At the DFT-LDA level, a two-dimensional (2D) nanosheet of ordered SnSe₀.₅Te₀.₅ shows a VBM depth below vacuum of 4.54 eV.
According to DFT (PBEsol), a two-dimensional (2D) nanosheet of AlSe (+2% equibiaxial in-plane strain) has a VBM depth below vacuum of 5.81 eV.
According to PBEsol+D3, a two-dimensional (2D) nanosheet of Ga₂Te₃ has a VBM depth below vacuum of 4.66 eV.
According to HSE06 hybrid DFT, a sheet of CdGe5O6 (remark: doubtful) has a VBM depth below vacuum of 5.36 eV.
At the DFT-LDA level, a two-dimensional (2D) nanosheet of Sb₂S₃ (ε = +1.6% along the shortest lattice translation, zero transverse strain) shows a VBM depth below vacuum of 5.66 eV.
At the HSEsol level, a two-dimensional (2D) nanosheet of ordered CdSe₀.₇₅Te₀.₂₅ (remark: doubtful) shows a VBM depth below vacuum of 4.80 eV.
According to PBE0@PBE, a sheet of B2NSb (+0.75% biaxial strain in its plane) has a VBM depth below vacuum of 5.29 eV.
At the PBEsol+D3(BJ) level, a two-dimensional (2D) nanosheet of InSe (uniaxially strained by +1.6% along a shortest lattice vector) shows a VBM depth below vacuum of 6.03 eV.
According to DFT (PBEsol), a two-dimensional (2D) nanosheet of ordered Sb₂S₀.₅Se₀.₅Te₂ (remark: doubtful) has a VBM depth below vacuum of 4.91 eV.
According to DFT-LDA, a two-dimensional (2D) nanosheet of CoCrS₂Br₂ has a VBM depth below vacuum of 5.74 eV.
At the r2SCAN meta-GGA level, a two-dimensional (2D) nanosheet of WS₂ (+1% equibiaxial in-plane strain) shows a VBM depth below vacuum of 5.81 eV.
At the HSE12s level, a sheet of SnMoS4 (+1.6% biaxial strain in its plane) shows a VBM depth below vacuum of 6.26 eV.
At the HSE06@PBE level, a two-dimensional (2D) nanosheet of BiSb₃SeTe₅ (uniaxial strain εyy = +4%, y in-plane and ⊥ shortest lattice vector) (remark: doubtful) shows a VBM depth below vacuum of 5.24 eV.
At the HSE06 hybrid DFT level, a sheet of PuI3 shows a VBM depth below vacuum of 6.15 eV.
According to vdW-DF, a two-dimensional (2D) nanosheet of InSbSnTe₄ (remark: doubtful) has a VBM depth below vacuum of 4.70 eV.
At the HSE06 hybrid DFT level, a two-dimensional (2D) nanosheet of ScGeBiTe₄ (+1.5% equibiaxial in-plane strain) (remark: doubtful) shows a VBM depth below vacuum of 6.27 eV.
According to r2SCAN meta-GGA, a two-dimensional (2D) nanosheet of ordered MoSSe₀.₅Te₀.₅ (remark: doubtful) has a VBM depth below vacuum of 5.88 eV.
According to HSE06 hybrid DFT, a two-dimensional (2D) nanosheet of ordered Hf₀.₇₅Ti₀.₂₅S₂ (-1.5% equibiaxial in-plane strain) has a VBM depth below vacuum of 6.73 eV.
At the HSEsol level, a sheet of GeBiSbTe4 (remark: doubtful) shows a VBM depth below vacuum of 5.51 eV.
According to MGGAC, a sheet of USbAsO6 (+3% biaxial strain in its plane) (remark: doubtful) has a VBM depth below vacuum of 7.08 eV.
At the HSE06 hybrid DFT level, a two-dimensional (2D) nanosheet of Ge₂Bi₂Se₅ shows a VBM depth below vacuum of 5.87 eV.
According to TASK, a two-dimensional (2D) nanosheet of ordered Hf₀.₂₅Zr₀.₂₅Ti₀.₅Se₂ (uniaxial strain εyy = +1%, y in-plane and ⊥ shortest lattice vector) has a VBM depth below vacuum of 5.70 eV.
At the rev-vdW-DF2+U+SOC level, a two-dimensional (2D) nanosheet of AmOI shows a VBM depth below vacuum of 6.08 eV.
According to r2SCAN meta-GGA, a two-dimensional (2D) nanosheet of SnHgSe₂ (remark: doubtful) has a VBM depth below vacuum of 4.96 eV.